First-principles data

Within HSE06, CsKAuBi in Ama2 is found to have a bulk modulus of 13 GPa.
Within PBEsol, B4P2AsSb in Amm2 (at 7.5 GPa) is found to have a volume of 12.9 Å³ per atom.
SnZrSe3Te in P3m1, No. 156 was studied in r²SCAN+rVV10, where its formation energy equals -0.91 eV per atom.
Within PBEsol, MoTiSi2C4 in P3m1, No. 156 is found to have a lowest optical phonon at the zone centre (negative if imaginary) of 93.21 cm⁻¹.
Ru2RhTa in I-4m2, No. 119 was studied in PBEsol, where its resistivity at 300 K equals 18.3 μΩ cm.
AuLaOSe in P4/nmm, No. 129 was studied in vdW-DF-C09, where its computed band gap equals 0.55 eV.
Ag2PtPd5 in P2/m, No. 10 was studied in HSE06, where its formation energy equals -0.05 eV per atom.
TaCoGe in F-43m was studied in DD-r²SCANH+SOC, where its computed band gap equals 1.62 eV.